rev-vdW-DF2 predicts that Pt5Ag3 (C2/m) has a density of states within about 0.4 eV of the Fermi energy of 0.942 states/eV per atom.